crystal & space group & theory & E$_{form}$ [eV atom⁻¹] & observed \\
\hline
Ba8Sb4H2O & I4/mmm & r2SCAN+rVV10 & -1.4 & - \\
B20 MnSi & P213 & r²SCAN & -0.3 & formation enthalpy -58.8 kJ/mol (298 K) \\
MgMnSi & No. 129 & r²SCAN & -0.2 & - \\
RbCaAs & No. 129 & r²SCAN & -1.0 & - \\
Ba$_2$MgO$_2$Cl$_2$ & No. 139 & r²SCAN & -2.9 & - \\
Li$_2$HfO$_3$ & No. 15 & PBE & -2.8 & formation enthalpy -1774 kJ/mol (monoclinic, 298 K) \\
HfOsP & No. 189 & r²SCAN & -1.0 & - \\
zinc-blende MnSe & - & HSE06 & -1.1 & MnSe (α, Fm-3m): formation enthalpy -174.2 kJ/mol, or -0.9027 eV/atom (298.15 K, weighted average of high-temperature measurements, vapour pressure and emf) \\
MnNiZn & P-4m2 & r²SCAN & -0.2 & - \\
Mn2Co3Ni2Ga & P4mm & r²SCAN & -0.2 & - \\
cubic RbMnCl$_3$ & - & r2SCAN+U & -1.9 & RbMnCl3 (hexagonal, hexagonal BaTiO3 type, P63/mmc): formation enthalpy -224.7 kcal/mol (298 K, solution calorimetry) \\
MnFe6PtN2 & Fm-3m & r²SCAN & -0.1 & - \\
CaMn$_2$Si$_2$ & No. 139 & PBE & -0.4 & - \\
MnSiN2 & Pna21 & r²SCAN & -1.0 & - \\
T′-phase La$_2$CuO$_4$ & - & r²SCAN & -2.9 & - \\
CuNi$_3$O$_4$ & No. 123 & r²SCAN & -1.0 & - \\